K₃Nb₃O₆(BO₃)₂ in P31m; r²SCAN (remark: signs depend on the cell's orientation); piezoelectric stress coefficient (e11): -0.30 C/m²; piezoelectric stress coefficient (e15): -0.20 C/m²; piezoelectric stress coefficient (e31): 0.25 C/m²; piezoelectric stress coefficient (e33): -4.37 C/m²
Ba3CaPdO6 in R-3c; r²SCAN (remark: without LO-TO splitting); highest zone-center phonon frequency: 531 cm⁻¹